First-principles data

Pd_5 cluster on α-cristobalite SiO₂(101) functionalized with F at 4.9 per nm², most stable configuration found, no reaction with the surface by r²SCAN+rVV10 (remark: this method missed its lab check; includes a change of depth between the clusters) -> energy required to break up into separate 3- and 2-atom clusters on the surface 3.42 eV